First-principles data

## ordered Ga0.4Al0.6P [I-4m2, #119], at 3 GPa
HISS results
lowest optical phonon at the zone centre (negative if imaginary): 97.51 cm⁻¹